Calculated properties

[HSE] BaGa2PbO6 (space group R-3): effective mass of electrons = 0.38 m₀